crystal, symmetry, method, remark, result
monoclinic Ca4PdN, C2/c, r2SCAN, -, "ε″ (interband, 0.5 eV) 31; ε″ (interband, 0.75 eV) 32; ε″ (interband, 1 eV) 23; ε″ (interband, 1.25 eV) 13; ε″ (interband, 1.5 eV) 10; ε″ (interband, 2 eV) 5.1"
cubic Mg2IrPt, Fm-3m, r2SCAN, "metallic, and in good metals electrons carry most of the heat", K/μ 1.95; speed of longitudinal sound waves 4.56 km s⁻¹; speed of sound (transverse waves) 2.52 km s⁻¹; average speed of sound 2.81 km s⁻¹; Debye temp. 339 K; glass limit of κ_lat 0.88 W/mK
YbH2, P63/mmc, r2SCAN, -, "ε″ (interband, 0.5 eV) 6.1; ε″ (interband, 0.75 eV) 7.6; ε″ (interband, 1 eV) 13; ε″ (interband, 1.25 eV) 11; ε″ (interband, 1.5 eV) 8.3; ε″ (interband, 2 eV) 9.4"
monoclinic La2IrPd, P21/m, r2SCAN, -, shear modulus 22.0 GPa; elastic modulus (E) 60.5 GPa; Poisson's ratio σ 0.37; crystal density 9.67 g/cc; bulk modulus B 77.9 GPa; AU 0.79